r2SCAN predicts that migration of H along a Σ3 [1-10](112) symmetric tilt grain boundary in fcc-Al (remark: this method missed its lab check) has an interstitial H E_m ∥ [1-10] of 0.13 eV and an interstitial H E_m ∥ [11-1] of 0.29 eV.
r2SCAN gives Au on Ge's site in diamond-cubic Ge in Fd-3m (in its lowest form at each charge) (remark: the spin is unsure) a V_rel (q = 0) of 4.7 Å³, a formation energy sensitivity to equibiaxial tensile strain in the (001) plane for the defect with charge 0, ∂E_form/∂ε of -27 meV/% and a slope of defect formation energy vs. axial tensile strain, uniaxial stress in the [110] direction, q = 0 of -13 meV/%.
HSE06 on r2SCAN geometries predicts that a Ga atom (neighbours O at 1.86, 1.86 and 1.87 Å; H at 1.53 Å; nearest metal Ga at 2.94 Å; 1.53 Å from the defect) at an O vacancy holding one H (charge -1; as H on metal; the missing O was bonded to 3 Ga; nearest metals Ga at 1.8 Å, Ga at 1.8 Å, Ga at 2.0 Å, Ga at 3.3 Å and Ga at 3.6 Å) in amorphous In-Ga oxide (In:Ga = 1:5) (remark: such values missed their lab check; a learned potential made the glass; metals trap two of the electrons, and in HSE06 such forms are almost never as stable as charge +1; the sign means little, as η is near 1) has a ⁷¹Ga NMR quadrupolar coupling parameter C_Q of 31.7 MHz and an asymmetry parameter η of the electric field gradient tensor of 0.98.
HSE06-D3(BJ)//r2SCAN+rVV10 with a CCSD(T) cluster correction gives the etch step (*O)3Si(NH2) + HCl(g) → (*O)3SiCl + NH3(g) (HCl replacing NH2) on α-cristobalite SiO2(101) with 4.9 single silanols per nm² (1.63 nm² cell) (remark: r2SCAN+rVV10 missed its lab check on barriers; a higher saddle may lie on the way; the saddle covers only a later part of the step) a reaction barrier measured from the adsorbed initial state of 0.68 eV.
PBEsol on HSE06 geometries predicts that the yttrium–vacancy complex (Y_Hf–V_O) in Hf1 O2 in Pca21, orthorhombic (charge +2, spin 1/2, on the O site with 3 Hf at a mean 2.10 Å, about C1 symmetry, nucleus: Hf with 7 O at 2.08 to 2.23 Å, 2.11 Å from the atom with the most spin) (remark: the electron may be partly the host's own; the isotropic part lacks core polarization) has an A_iso(¹⁷⁷Hf) of -12.8 MHz and an axial part (A∥ − A_iso)/2 of the ¹⁷⁷Hf hyperfine tensor of -0.27 MHz.
r2SCAN predicts that a Ga atom (bonded to 4 O at 1.82 to 1.88 Å) (the higher in coupling of 2 such) in amorphous 1:4:1 indium-gallium-zinc oxide (defect-free, quenched sample 8) (remark: such values missed their lab check; a learned potential made the glass) has a ⁷¹Ga NMR quadrupolar coupling parameter C_Q of 12.7 MHz and an asymmetry parameter η of the electric field gradient tensor of 0.41.
r2SCAN+rVV10 predicts that an O vacancy in the near-interface region of amorphous Al2O3 on a single WSe2 layer (2.1 Å into the amorphous Al2O3 from interface 2, at a site bonded to 3 Al, Fermi level at the VBM of monolayer WSe2, against O2 molecules) (remark: one site in one model; not converged with the cell's size; a lower structure may be missing; not checked against measurements) has an E_f (q = +2) of 7.51 eV.
optB86b-vdW on r2SCAN geometries predicts that Re_i diffusion in C1 W2 in P-31m, trigonal (remark: not checked against measurements) has a migration energy in the (001) plane of 0.53 eV, an activation energy for migration in three dimensions of 1.56 eV and a dissolution energy of Re at the rate-limiting saddle point (reference: bulk rhenium) of 6.52 eV.
r2SCAN on HSE06 geometries predicts that F on O's site next to Hf on Y's site in cubic Y2O3 in Ia-3 (charge -2, spin 1, on the Y site with 6 O at a mean 2.28 Å, about C1 symmetry, nucleus: Y with 6 O at 2.28 to 2.35 Å, 3.75 Å from the atom with the most spin) has a spin-up minus spin-down electron count in the atom's Voronoi cell of 0.167 electrons.
transition-state theory with Eckart tunneling on CCSD(T)//ωB97X-D3(BJ) predicts that the protonolysis reaction SiHF(CH3)2(g) + HF(g) → SiHF2CH3(g) + CH4(g) (remark: the same calculation in ωB97M-V missed its lab check on rates) has a base-10 logarithm of the limiting high-pressure rate constant k_∞ in cm³ molecule⁻¹ s⁻¹ at 100 °C of -32.7, a base-10 logarithm of the limiting high-pressure rate constant k_∞ in cm³ molecule⁻¹ s⁻¹ at 200 °C of -28.6, a base-10 logarithm of the limiting high-pressure rate constant k_∞ in cm³ molecule⁻¹ s⁻¹ at 300 °C of -26.0 and a base-10 logarithm of the limiting high-pressure rate constant k_∞ in cm³ molecule⁻¹ s⁻¹ at 400 °C of -24.1.
r2SCAN+rVV10 predicts that the reaction N-H* + Al(iBu)3 → N-Al(iBu)2* + isobutane (first ligand exchange) on β-Si3N4(0001) surface with 6.0 NH2/nm² and 6.0 NH/nm² (1.50 nm² cell) (remark: this method missed its lab check on barriers) has a ΔE‡ relative to the adsorbed reactants of 1.30 eV, an E(TS) − E(separated reactants) of -0.52 eV, an E_a,rev (from adsorbed products) of 1.36 eV and an overall energy barrier including desorption (largest rise from any state to a subsequent one) of 1.30 eV.
r2SCAN+rVV10 gives a single Cu adatom on bare C54-TiSi2(001) (remark: a lower site may have been missed; the thin slab distorts; the surface is metastable, as it has a lower form) a nearest Si neighbor distance in the transition-state geometry of the most favorable hop of 2.22 Å, an adatom z coordinate at the saddle point of the easiest hop, with the clean surface's topmost atom at z = 0 of 1.41 Å, a Bader charge at the saddle point of the lowest-barrier hop of -0.48 e and a size of the adatom's Hirshfeld spin moment at the activated state of the easiest hop of 0.00 Bohr magnetons.
harmonic transition-state theory on optB88-vdW//rev-vdW-DF2 predicts that the reaction Ru(cod)(CO)3* → Ru(CO)3* + cod* on Ru(0001) precovered with 1.3 cod per nm² (1.59 nm² cell, cod: 1,5-cyclooctadiene) (remark: the same calculation in rev-vdW-DF2 missed its lab check on clean surfaces' barriers; only an estimate, as no saddle converged; may be too fast, as any rise to the separated fragments isn't counted) has a log10 of the reactive uptake coefficient at 300 °C, excluding site blocking by the layer of 0.0.
rev-vdW-DF2 gives the band of the O-H stretch of OH bonded to Si (one mode per cell) at the reacting site after the step O-H* + O-MoO2Cl* → (O)2MoO2* + HCl (earlier: MoO2Cl2 binds at O-H and loses Cl as HCl) on dimerized Si(100)-(2×1) slab with one Si–OH and one Si–H bond per dimer (all Si–OH on the same side of the row) (1.2 nm² cell) (remark: the product may have lower forms) a wave number (harmonic) of 3665 cm⁻¹.
LDA on r2SCAN+rVV10 geometries gives a short-circuited TiN(111)/Hf0.5Zr0.5O2(001)/TiN(111) capacitor with a polar Pca2_1 film and Ti-terminated electrodes (8 cation planes thick, ordered alloy, rock-salt TiN strained to fit the film, abrupt single-domain model, polarization counted from cubic fluorite, with 1/2 O added and 1/2 H added for each outermost cation at its top interface, at the top electrode) (remark: the same calculation in r2SCAN+rVV10 missed its lab check; includes any change in the interface's bonding) an n-type SBH difference between polarization states (away from minus toward the electrode) of -0.25 eV.
rev-vdW-DF2//r2SCAN+rVV10 gives the reaction In(CH3)3(g) → In(CH3)2* + CH3* (dissociative adsorption; In(CH3)2 goes to the As atom and CH3 to the Ga atom) at the two atoms of one dimer (bare Ga and bare As) on clean GaAs(001)-c(4×4)α (the dimer is the middle one of its block, 1.28 nm² cell) (remark: not checked against measurements) an adsorption energy prior to reaction, negative for binding of -0.50 eV.
rev-vdW-DF2//r2SCAN+rVV10 gives ZnEt2 adsorbed on graphite(0001) (coverage 0.77 per nm², intact) (remark: not checked against measurements) a ΔE_ads (negative means binding) of -0.51 eV.
HSE06 predicts that interstitial Se in zinc-blende ZnSe in F-43m (net spin 1 μB at charge +1 and 0 μB at charge 0) (remark: such values missed their lab check) has a photoluminescence linewidth at 0 K for recombination of a conduction-band electron with the defect in charge state +1 of 0.19 eV.
r2SCAN+rVV10 predicts that a single In adatom on fully H-passivated 4H-SiC(0001), one H on every outermost Si atom (unreacted with the surface) (remark: this method missed its lab check) has a binding energy relative to the free atom (positive = bound) of 0.35 eV.
binary-encounter-Bethe (BEB) theory on G0W0 levels//ωB97X-D3(BJ) predicts that gaseous MoOCl(OH) (name: chloro(hydroxo)oxomolybdenum) (remark: not checked against measurements) has a k_ion (Maxwellian electrons, k_BT = 2 eV) of 2.8e-16 m³/s, a k_ion (Maxwellian electrons, k_BT = 3 eV) of 2.3e-15 m³/s, a k_ion (Maxwellian electrons, k_BT = 5 eV) of 1.5e-14 m³/s and a k_ion (Maxwellian electrons, k_BT = 10 eV) of 8.1e-14 m³/s.
B2GP-PLYP-D3(BJ)//ωB97X-D3(BJ) predicts that the gas-phase dissociative ionization e⁻ + GaH2(hmds) → GaH(hmds) + H⁺ + 2 e⁻ (hmds: bis(trimethylsilyl)amido) (remark: not checked against measurements) has a thermodynamic threshold energy at 0 K of 16.89 eV.
r2SCAN predicts that Na solute in Mo3 Si1 in Pm-3n, cubic (rich limits set by the pure elements or spontaneous vacancies, ignoring other compounds) (remark: this method missed its lab check) has an activation energy for Mo-vacancy-mediated diffusion at equilibrium under Mo-rich conditions, referenced to the most stable site of 4.76 eV and a Q (V_Mo mechanism, equilibrium, Si-rich, from the most stable site) of 4.32 eV.
LDA predicts that ZrO2 in the polar orthorhombic (Pca2₁) phase with anion-site N (3.12%) and compensating vacancies on 1.56% of the O sites (clamped to the polar phase's (001) plane at 0% biaxial strain, in its own lowest orientation, Zr32O61N2 cell) (remark: not checked against measurements) has an energy relative to the polar orthorhombic Pca2_1 film of 0.0 meV per formula unit.
LAK on r2SCAN geometries gives an O atom (bonded to 4 Zn; 3.33 Å from the defect) at an O vacancy (charge +2; the missing O was bonded to 1 In, 1 Ga and 2 Zn; nearest metals Ga at 2.2 Å, Zn at 2.2 Å, Zn at 2.3 Å, In at 2.5 Å and Zn at 2.9 Å) in amorphous 1:3:6 indium-gallium-zinc oxide (remark: such values missed their lab check; a learned potential made the glass) a nuclear quadrupole coupling constant C_Q of ¹⁷O of -2.80 MHz.
rev-vdW-DF2 on r2SCAN+rVV10 geometries predicts that the reaction Al-O + H2 → Al-H + H-O of one molecule with one Al-O bond in a-Zr2Al2O7 (lowest found in a search over such bonds) (remark: barely checked against measurements; a learned potential made the glass; probably about 0.2 eV too low, to judge by coupled cluster on molecules; the search is unsure in glasses with a metal) has a reaction barrier measured from the free molecule and the empty glass of 1.31 eV.
r2SCAN gives fluorine incorporated on the oxygen sublattice in α-Al2O3 (net spin 0 μB at charge +1 and 1 μB at charge 0) (remark: one charge is never the lowest (negative U); one charge would lose its carrier to a band; from an extrapolated curve; such values missed their lab check) a Franck–Condon relaxation energy in charge state 0 after a vertical transition from charge state +1 of 2.08 eV and a mean number of phonons emitted (Huang–Rhys factor) on relaxing in charge state 0 from the charge +1 geometry of 40.
HSE06-D3//r2SCAN+rVV10 gives N* on fluorinated rutile GeO2(110) (terminal F: 5.6 nm⁻², bridging F: 5.6 nm⁻²) (coverage 0.93 per nm²) (remark: not checked against measurements; depends on the slab's thickness; at best metastable, as a reacted form is lower in r2SCAN+rVV10) a ΔE_ads (negative means binding) of -0.07 eV and an adsorption energy referenced to half a gas-phase N2 molecule of 4.83 eV.
optB86b-vdW on r2SCAN geometries predicts that Cr migration by the vacancy mechanism in Ti2AlC in P63/mmc (on Al's site, paired with a vacancy of Al) (remark: the same calculation in r2SCAN missed its lab check; diffusion in real samples may be far faster) has an equilibrium-vacancy diffusion activation energy with μ_Al set to bulk Al of 3.73 eV.
r2SCAN-D4/SMD//B3LYP-D4 predicts that the aqueous cleavage of the Si-N bond of Si(NH2)2(OH)-N(SiH3)2 (a cluster model of silicon nitride) by F⁻ with NH4⁺ (3 further explicit waters, etchant at 1 mol/L, its parts already together, associative path) (remark: this method missed its lab check) has a Gibbs energy ΔG at 25 °C of the third intermediate (an adduct) referenced to infinitely separated reactants of -31.0 kJ mol⁻¹, a Gibbs free energy change at 25 °C from the separated reactants to transition state 4 (in which 2 H transfers occur) of 33.4 kJ mol⁻¹, a Gibbs free energy of the fourth intermediate (adduct) relative to the separated reactants at 25 °C of 30.9 kJ mol⁻¹, a ΔG(TS5, Si-N breaking) at 25 °C relative to separated reactants of 32.6 kJ mol⁻¹ and a Gibbs free energy of the product complex relative to the separated reactants at 25 °C of -42.5 kJ mol⁻¹.
LAK ΔSCF on r2SCAN geometries predicts that an O atom (neighbours Ga at 1.88 Å (which has 4 O), In at 2.08 Å (4 O), In at 2.13 Å (4 O); 2.35 Å from the defect) at an O vacancy (charge 0; the missing O was bonded to 3 In and 1 Ga; nearest metals In at 1.6 Å, In at 2.0 Å, Ga at 2.4 Å, In at 2.4 Å and In at 3.7 Å) in amorphous ternary oxide containing indium and gallium in a mole ratio of 1 to 1 (remark: not checked against measurements; a learned potential made the glass) has an O 1s core-level shift (CLS) from the mean O binding energy in the pristine film of -0.14 eV.
r2SCAN with half a core hole gives an O atom (neighbours Zn at 1.87 Å (which has 4 O), Zn at 1.91 Å (4 O), Zn at 2.01 Å (4 O), Zn at 2.02 Å (4 O)) in amorphous ternary oxide containing gallium and zinc in a mole ratio of 1 to 5 (defect-free, quenched sample 6, 1 eV broadening, energy scale calibrated to ZnO's measured peak) (remark: not checked against measurements; a learned potential made the glass) a maximum cross-section σ_max of the 1st of 3 O K-edge absorption peaks of 1.29 Mb, an oxygen K-edge photoabsorption cross section at peak 2 of 3 of 0.64 Mb and a photoabsorption cross-section σ at the 3rd of 3 O K-edge peaks of 0.62 Mb.
r2SCAN+rVV10//rev-vdW-DF2 predicts that the reaction Pt(CH3)3(Cp)* → Pt(CH3)3* + (Cp)* on Si-terminated PtSi(011) (axes b < a < c) precovered with 15.8 Si per nm² (1.58 nm² cell) (remark: the same calculation in rev-vdW-DF2 missed its lab check on clean surfaces' barriers; the search may have missed a lower arrangement of the layer; DFT didn't follow the whole path) has an E_a from the adsorbed reactant of 0.50 eV and a TS energy vs. gas-phase reactant of -0.17 eV.